crystal, symmetry, functional, result
rhombohedral CaFNSr, R3m, r²SCAN with spin–orbit coupling, valence spin splitting 1 meV; conduction spin splitting 0.00 meV; conduction spin splitting coefficient α 0.06 eV Å
trigonal Cd5Cl6MgP2, P-3m1, r²SCAN with spin–orbit coupling, valence spin splitting 0.00 meV; valence spin splitting coefficient α 0.00 eV Å; conduction spin splitting 0.00 meV; conduction spin splitting coefficient α 0.00 eV Å